Task: estimate the r2SCAN+rVV10 result for the reaction Ru(tmm)(CO)3 → Ru(tmm)(CO)2* + CO* (Ru(tmm)(CO)3 = tricarbonyl(trimethylenemethane)ruthenium) at a full inhibitor layer of ethanol (bound by EtOH → C2H5O* + ½ H2; 4.7 per nm²) on clean (111) facet of Cu (1.48 nm² supercell) (remark: the inhibitors move aside, over an unknown barrier).
Answer: transition-state Bader charge of the reacting Cu atom 0.13 e, transition-state Bader charge of the reacting Ru atom 0.73 e and transition-state Bader charge of the reacting C atom 0.73 e